Calculated properties

Calculations on monoclinic ordered PbZr0.5Ti0.5O3 [Cm] with HSE yield a lowest optical phonon at the zone centre (negative if imaginary) of 32.72 cm⁻¹.
With SCAN, we obtain for tetragonal nickel disilicide [P4/mmm] (remark: doubtful: it includes the strain energy of another functional's geometry) a formation energy of -0.15 eV per atom. Measurements on NiSi2 (Fm-3m) find a formation enthalpy of -20.85 kcal/mol (298 K).
With evGW0@r²SCAN, we obtain for rhombohedral ordered MgS0.5Te0.5 [R3m] a calculated band gap of 3.19 eV.
Calculations on orthorhombic ordered Mo0.25W0.75 [Immm] (+2% equibiaxial strain in (010)) with HSE (remark: without LO-TO splitting) yield a highest zone-center phonon frequency of 255 cm⁻¹.
Calculations on trigonal Ga1 Sb1 Sn1 [P-3m1] with HSE yield a formation energy of -0.09 eV per atom.
With r²SCAN, we obtain for W3Ni2 [C2/m] a volume of 13.7 Å³ per atom.
Calculations on monoclinic Al1 As4 B1 Ga1 In1 [Pm] (at a pressure of 6 GPa) with GGA-PBEsol yield a lowest optical phonon at the zone centre (negative if imaginary) of 38.85 cm⁻¹.
Calculations on tetragonal As1 Ga4 N1 P1 Sb1 [I-4] with HSE yield a formation energy of -0.25 eV per atom.
With r²SCAN, we obtain for triclinic Bi3 In1 O12 Sb4 [P1] a mean electron effective mass of 0.89 electron masses.
Calculations on monoclinic ordered HgS0.25Te0.5Se0.25 [Cm] with r²SCAN yield a formation energy of -0.19 eV per atom.
With r²SCAN, we obtain for Zr2PdZn3In2 [P-4m2] (on the lattice of Zr2PdCu3In2) a resistivity at 300 K of 81.3 μΩ cm.
With r²SCAN, we obtain for triclinic ordered Al0.5In0.5P0.5As0.25Sb0.25 [P1] a formation energy of -0.45 eV per atom.